Calculated properties

single Sb adatom at a close-packed step on the W(110) surface by r2SCAN+rVV10 (remark: not checked against measurements; the slab's magnetism may be an artefact) → E_ad at the lower side of the step edge (isolated-atom reference, negative = stable) -5.374 eV
initially bare 4H-SiC(11-20), after adsorbing 18.6 Cl per nm², removal of one surface atom as SiCl3(g), 1.07 nm² cell by HSE06//r2SCAN+rVV10 (remark: not checked against measurements; a rebuilt layer, which a real surface needn't reach; an upper bound) → E_rem, lowest value among the sites found, any ligands sourced from the surface -0.13 eV
gas-phase Rh(CH3)F5 + Al(CH3)3 ligand-exchange product complex before dissociation into Rh(CH3)2F4 and Al(CH3)2F, 2S + 1 = 4 by ωB97X-D3(BJ) → F–Al bond length for the shorter additional bond between the two reactants 1.80 angstrom, Mayer bond order of the shorter additional F-Al bond between the two reactants 0.62, F–Al bond length for the longer additional bond between the two reactants 1.82 angstrom, MBO(F–Al) for the longer additional inter-reactant bond 0.60, total Hirshfeld charge of the reactant 1 fragment -0.46 e, net unpaired spin population on the atoms from the first reactant 1.88
low quartz (silica), defect pair of a Li interstitial defect and a N dopant on an O site, most stable geometry for each charge state by HSE06 (remark: not checked against measurements) → change in defect formation energy at -1.5% volumetric strain under hydrostatic deformation, charge state 0 38 meV, change in defect formation energy at +1.5% volumetric strain under hydrostatic deformation, charge state 0 -38 meV, strain-induced shift in formation energy under -2% in-plane biaxial strain on (001), charge state q = 0 119 meV, strain-induced shift in formation energy under +2% in-plane biaxial strain on (001), charge state q = 0 -115 meV, change in defect formation energy at -1% strain under uniaxial stress along [100] for charge state 0, most favorable orientation 22 meV, change in defect formation energy at +1% strain under uniaxial stress along [100] for charge state 0, most favorable orientation -38 meV
F in-diffusion at Si-terminated PtSi(011), lattice setting b < a < c, most weakly held atom of the F overlayer at 10.1 × 10¹⁴ atoms/cm² (8 per cell), the remaining atoms left on the surface, initial state the most stable surface site, final state the most stable site at depth ≤ 2.37 Å by rev-vdW-DF2 + harmonic transition-state theory (remark: not checked against measurements; the layer reconstructs the surface, and other reconstructions may be lower; metastable, as a structure with a displaced host atom lies lower; the saddle leads to a state with a displaced host atom; the saddle leads to a state with another adatom moved) → lg(k/s⁻¹) at 200 °C -20.0, lg(k/s⁻¹) at 300 °C -14.3, lg(k/s⁻¹) at 400 °C -10.3
non-crystalline Ga2O3, Ga atom (bonded to 4 O; 3.07 Å from the defect) at an O vacancy (charge 0; the missing O was bonded to 3 Ga; nearest metals Ga at 1.7 Å, Ga at 1.7 Å, Ga at 2.1 Å, Ga at 3.1 Å and Ga at 3.2 Å) by r2SCAN (remark: not checked against measurements; a learned potential made the glass; with the core hole its sign may differ) → initial-state chemical shift of the Ga 1s binding energy from its mean in the defect-free film -0.18 eV, change in the atom's initial-state Ga 1s binding energy on introducing the defect -0.04 eV
the reaction Cu(CH3C(O)CHC(CH2)O)(P(CH3)3)* → Cu(P(CH3)3)* + CH3C(O)CHC(CH2)O* on Al/Cu-terminated η2-CuAl(001) (axes b < c < a) by optB88-vdW//rev-vdW-DF2 (remark: the same calculation in rev-vdW-DF2 missed its lab check; a bond is so stretched that an adsorbate may be little more than its pieces) → energy barrier for the surface reaction from the adsorbed initial state 0.12 eV
regular Hf atom (as a self-trapping site) near the interface of amorphous HfO2 on amorphous InGaZn4O7, 3.4 Å from interface 2 in a-HfO2, coordinated by 6 O by TASK (remark: one site in one model; shallow levels aren't counted) → only stable charge state within the gap of amorphous InGaZn4O7 0.00 e
a-InGaZnO (In:Ga:Zn = 1:4:1), O atom (bonded to 3 Ga; 3.74 Å from the defect) at interstitial H (charge +1; as a hydroxyl; nearest metals Ga at 2.4 Å, Ga at 2.4 Å, Ga at 2.8 Å, Zn at 3.0 Å and Ga at 3.1 Å) by LAK on r2SCAN geometries (remark: such values missed their lab check; a learned potential made the glass) → NQCC C_Q for ¹⁷O 4.97 MHz
bilayer of H-MoSeTe (Se-Mo-Te from the bottom) on H-MoSeTe (Te-Mo-Se from the bottom) in AbA BaB stacking, atomic planes listed from the bottom, A/B/C for anions and a/b/c for cations by optB86b-vdW (remark: not checked against measurements; sensitive to the choice of valence shells) → interlayer spacing d (between the facing atomic planes) 3.133 angstrom
TS-4 in the aqueous H3PO4 etching of ZrO2, modelled as Zr-O bond cleavage in the Zr(OH)3-OZr(OH)3 cluster, 1 further explicit water, etchant at 1 mol/L, a path on which the metal first binds the new group; at this point: Zr-O breaks by ωB97M-V/SMD//B3LYP-D4 → Wiberg bond index of the Zr–O bond to the leaving group 0.06, net atomic charge of the zirconium centre from intrinsic atomic orbitals 1.81 e, IAO-derived partial atomic charge on the O being displaced -0.82 e
interstitial Si near the interface of SiO2 on Si(001) (model 3), 4.2 Å into the amorphous SiO2 from interface 1, bonded to 4 O at charge +2, bonded to 3 O + 1 Si at charge 0 by TASK (remark: one site in one model; the defect moves or rebonds away from this site; the same calculation in HSE06 missed its lab check) → effective correlation energy U_eff at charge state +1 1.57 eV
reaction Ru(EtCp)(dmpd)* → Ru(cyclo[C(CH2CH3)CCHCHCH])(dmpd)* + H* on Ru(10-15) precovered with 5.9 CO per nm², 1.69 nm² cell, dmpd: 2,4-dimethylpentadienyl by rev-vdW-DF2 (remark: this method missed its lab check on clean surfaces' barriers; the barrier may be too high, as the path starts above the reactants' lowest state) → energy barrier for the surface reaction from the adsorbed initial state 1.64 eV
α-AlF3(01-12) with one added AlF3 unit, ligand transfer F* + SnCl4 → Cl* + SnFCl3, which hands Cl to the added Al atom (originally bonded to 5 F), 1.92 nm² cell by RPBE//r2SCAN+rVV10 (remark: r2SCAN+rVV10 missed its lab check on barriers; a lower path may exist) → activation energy E_a, referenced to the adsorbed state 0.91 eV, E_TS relative to the separated reactants 1.08 eV, backward barrier from the adsorbed product state 1.04 eV, overall barrier including desorption (largest rise from any state to a later one) 1.08 eV
an O vacancy near the interface of Al2O3 on As-terminated GaAs(001), 4.7 Å into the amorphous Al2O3 from interface 1, the upper As-terminated (001) face of GaAs against Al2O3, at a site bonded to 2 Al by HSE06 (remark: one site in one model; one charge is only metastable; this method missed its lab check; includes rebonding) → E_T,vert(+1→0) − E_V(GaAs) 1.22 eV, lattice relaxation energy following the vertical +1 → 0 transition 2.24 eV, ΔQ (+1/0) 17.0 amu^½ Å
a-InGaZnO (In:Ga:Zn = 5:1:3), Ga atom (bonded to 4 O; 3.85 Å from the defect) at an O vacancy holding one H (charge +1; as H on metal; the missing O was bonded to 4 In; nearest metals In at 2.0 Å, In at 2.0 Å, In at 2.3 Å, In at 3.6 Å and In at 3.6 Å) by LAK on r2SCAN geometries (remark: such values missed their lab check; a learned potential made the glass; the sign means little, as η is near 1) → ⁷¹Ga C_Q -20.5 MHz
monoclinic HfO2(001) between TiN(111) electrodes, Hf atom (bonded to 4 O at 2.02 to 2.22 Å and 1 Ti at 3.09 Å; 1.8 Å from the defect's centre; 2.5 Å into the monoclinic HfO2(001) from the electrode's outer plane) at an O vacancy (0.9 Å outside the electrode's outer plane) in a stack by r2SCAN (remark: one small model of the interface) → ground-state net Bader charge on the hafnium atom 1.59 e, number of extra electrons on the core-ionised atom in bands within approximately 1 eV of the Fermi level 0.26
interstitial H near the interface of amorphous HfO2 on amorphous In2O3, 3.2 Å into the amorphous In2O3 from interface 1, bonded to 1 O at charge +1, bonded to 1 In at charge -1 by HISS (remark: one site in one model; one charge is only metastable; not converged with the cell's size; the same calculation in HSE06 missed its lab check) → defect level (+1/-1) above E_V of a-In2O3 4.08 eV
non-crystalline In2O3, O atom (bonded to 4 In; 3.52 Å from the defect) at two interstitial H from a split H2 (charge 0; as one H on metal and a hydroxyl; the metals nearest to either H are In at 1.9 Å, In at 2.1 Å, In at 2.6 Å, In at 2.6 Å and In at 3.1 Å) by HSE06 on r2SCAN geometries (remark: such values missed their lab check; a learned potential made the glass; includes a lasting rearrangement of the glass) → NQCC C_Q for ¹⁷O -3.26 MHz
inverse spinel zinc orthostannate (No. 91), Pt dopant on a Sn site by HSE06 (remark: the carriers may be the host's own; a charge may not be stable) → photoluminescence linewidth at 300 K for recombination of a conduction-band electron with the defect in charge state +1 0.54 eV
iridium (No. 225), (13 11 -1) face, miscut from (110), without reconstruction by RPBE on rescaled PBEsol geometries (remark: not checked against measurements) → E_surf 2.65 J/m²
SiO2 on the polar faces of GaN, N atom (bonded to 1 Si at 1.77 Å and 3 Ga at 1.94 to 2.00 Å; bonded to the added Si; 1.5 Å into the GaN from the interface at the Ga face (0001) of GaN) at a Ga dangling bond (backed by three N) with Si in place of the Ga (charge +1; spin moment 1 μB; 0.8 Å into the GaN from the interface at the Ga face (0001) of GaN) in a stack by r2SCAN ΔSCF on HSE06 geometries (remark: atoms' shifts narrowly missed their lab check; one small model of the interface; the mean of any spin-split line) → N 1s binding energy shift with respect to the same atom without the defect 1.04 eV
CHCCHCHCCH(ads) → CHCCHCHCC(ads) + H(ads) on the Rh(100) surface by harmonic transition-state theory on rev-vdW-DF2 (remark: this method missed its lab check on barriers) → log10 k_fwd (s⁻¹) at 200 °C 6.4, log10 k_fwd (s⁻¹) at 300 °C 7.7, log10 k_fwd (s⁻¹) at 400 °C 8.5, log10 of the backward rate constant in site⁻¹ s⁻¹ at 300 °C and unit coverages 6.9, log10 of the reactive sticking probability at 300 °C 0.0
diffusion of the pair of substitutional W and a vacancy on Si sites along the Σ5 (310)[001] symmetric tilt grain boundary in fluorite NiSi2 by RPBE (remark: not checked against measurements; the defect's lowest form includes an antisite, and might come apart; a lower path may exist) → migration energy along [001] 1.97 eV, migration energy along [1-30] 2.33 eV, lowest-direction migration energy relative to bulk -0.46 eV, migration barrier in the easiest direction minus the bulk's, plus the segregation energy -0.93 eV